Calculated properties

Q: What does r2SCAN give for TaNbB₄ (Immm) (remark: metallic, and in good metals electrons carry most of the heat)?
A: The B/G ratio is 1.44, the compressional wave velocity is 7.86 km s⁻¹, the transverse sound velocity is 4.72 km s⁻¹, the mean sound velocity vm is 5.22 km s⁻¹, the θD is 743 K and the minimum lattice thermal conductivity is 2.2 W m-1 K-1.

Task: estimate the r²SCAN+U result for NiPuF₆ (R3̄).
Answer: B/G ratio 1.12, compressional wave velocity 2.86 km s⁻¹, transverse sound velocity 1.83 km s⁻¹, mean sound velocity vm 2.01 km s⁻¹, θD 245 K and minimum lattice thermal conductivity 0.61 W m-1 K-1

Task: estimate the r²SCAN+rVV10 result for AgTeCl (C2/m).
Answer: colour parameter L* 57, CIE 1976 a* coordinate -6, CIELAB b* 10 and CIELAB chroma C* 12

Q: What does r2SCAN give for (O2)Zn2F5 (Cmmm)?
A: The electronic density of states at the Fermi level N(EF) is 0.39 per eV per atom.

Q: What does r2SCAN give for Ti₈InSb₂ (C2/m)?
A: The EFG Vzz (In) is -5.19 ×10²¹ V/m², the In-site field-gradient asymmetry parameter is 0.80, the unsigned quadrupole coupling constant (QCC) of In is 96.8 MHz, the highest pure quadrupole resonance frequency of indium is 15.3 MHz, the EFG Vzz (Sb) is 4.11 ×10²¹ V/m² and the Sb-site field-gradient asymmetry parameter is 0.33.

Q: What does r2SCAN give for La3Co7Pt2 (R-3m)?
A: The volume magnetization μ0M is 0.10 T and the spin polarization at the Fermi level is -19 %.

Q: What does r²SCAN+U give for Ba₂Mo₃O₁₀ (C2/m)?
A: The valence-band separation Ev1 − Ev2 within the VBM spin channel is 0.66 eV.

Task: estimate the r2SCAN result for the 99Ru Mössbauer spectrum of MnRuAs₂ (Pmn2₁).
Answer: Ru IS vs. Ru metal -0.52 mm/s, Ru quadrupole interaction eQV_zz 0.15 mm/s, EFG Vzz (Ru) 1.88 ×10²¹ V/m² and Ru-site field-gradient asymmetry parameter 0.61